Calculated properties

| crystal | space group | theory | bulk modulus K [GPa] |
|---|---|---|---|
| RbHf2Br9 | P2/c | r²SCAN+rVV10 | 14 |
| HfZrPt | Pnma | r2SCAN | 142 |
| Y6NiSn2 | No. 189 | r2SCAN | 62 |
| ordered Sn0.2Ge0.8Te0.8Se0.2 | No. 160 | r²SCAN+rVV10 | 38 |
| LaZn2GeN | No. 63 | r2SCAN | 102 |
| Y6RhSn2 | No. 189 | r2SCAN | 64 |
| PaAs2 | No. 129 | r2SCAN | 115 |
| CuMnSnS4 | No. 74 | r2SCAN | 81 |